Calculated properties

* Co4Ir [I4/m]: r²SCAN+SOC density of states within about 0.2 eV of the Fermi energy 0.877 states/eV per atom, maximum site-projected spin moment 1.897 Bohr magnetons, largest single-atom μ_orb (magnitude) 0.090 Bohr magnetons
* AuInSb [F-43m]: OFR2 density of states within about 0.2 eV of the Fermi energy 0.549 states/eV per atom, mean Fermi speed 7.939 10⁵ m/s
* AgHgPd2 [Fm-3m]: PBEsol density of states within about 0.2 eV of the Fermi energy 0.267 states/eV per atom, mean Fermi speed 8.011 10⁵ m/s
* Fe2Ir2Pd3Pt [Pmmm]: r2SCAN density of states within about 0.2 eV of the Fermi energy 0.766 states/eV per atom, degree of spin polarisation around E_F 20.37 %, maximum site-projected spin moment 3.435 Bohr magnetons
* Ag2Pd5Te [I4mm]: r2SCAN density of states within about 0.2 eV of the Fermi energy 0.400 states/eV per atom
* Au6CoPd [I4/mmm]: MVS density of states within about 0.2 eV of the Fermi energy 0.659 states/eV per atom, degree of spin polarisation around E_F -58.24 %, maximum site-projected spin moment 2.199 Bohr magnetons
* Ge3Sc [P63/mmc]: LDA (VWN) (remark: doubtful) density of states within about 0.2 eV of the Fermi energy 0.530 states/eV per atom
* Ti4InGa [C2/m]: TM (remark: doubtful: the average over energy may be far from the value at the Fermi level itself, and can even change the other way) density of states within about 0.2 eV of the Fermi energy 0.842 states/eV per atom